{"compound": "W3S5Se", "system": "sheet, +1.5% uniaxial strain along a shortest lattice vector", "method": "GGA-PBE", "remark": "doubtful", "IP [eV]": 5.43}
{"compound": "PbS", "system": "sheet", "method": "GGA-PBEsol", "IP [eV]": 4.43}
{"compound": "Ga2TeSe", "system": "isolated sheet, both in-plane lattice constants changed by +1%", "method": "GGA-PBEsol", "remark": "doubtful", "IP [eV]": 5.59}
{"compound": "MnBi2Te4", "system": "isolated sheet, both in-plane lattice constants changed by -0.8%", "method": "PBE+U", "IP [eV]": 4.79}
{"compound": "BiSb3Te6", "system": "isolated sheet", "method": "DFT-LDA", "IP [eV]": 5.38}
{"compound": "ZrPtSe4", "system": "isolated sheet", "method": "GGA-PBEsol", "IP [eV]": 4.99}
{"compound": "Ga2SeS", "system": "isolated sheet", "method": "revPBE+D3(BJ)", "remark": "doubtful", "IP [eV]": 6.08}
{"compound": "BiSbSe2Te", "system": "isolated sheet, both in-plane lattice constants changed by -2%", "method": "SCAN", "IP [eV]": 5.68}
{"compound": "Hf4SnPtS12", "system": "isolated sheet", "method": "SCAN", "IP [eV]": 6.63}
{"compound": "GaAlTe2", "system": "isolated sheet, both in-plane lattice constants changed by +1.6%", "method": "PBE0@PBE", "remark": "doubtful", "IP [eV]": 6.20}
{"compound": "germanium diiodide", "system": "isolated sheet, at the lattice parameters of SnI2", "method": "GGA-PBE", "IP [eV]": 6.31}
{"compound": "Bi2SeTe2", "system": "isolated sheet, uniaxial strain εyy = -1%, y in-plane and ⊥ shortest lattice vector", "method": "HSE06@PBE", "remark": "doubtful: the k-points may have missed a band edge, or a crossing of bands", "IP [eV]": 6.17}
{"compound": "zirconium disulfide", "system": "isolated sheet", "method": "DFT-LDA", "IP [eV]": 6.49}
{"compound": "nickel chloride", "system": "isolated sheet", "method": "r2SCAN meta-GGA", "IP [eV]": 7.33}
{"compound": "BiSbTe3", "system": "isolated sheet, both in-plane lattice constants changed by +4.5%", "method": "r2SCAN meta-GGA", "remark": "doubtful", "IP [eV]": 5.64}
{"compound": "GaTe", "system": "sheet, +1.5% biaxial strain in its plane", "method": "PBE+D3(BJ)", "IP [eV]": 5.27}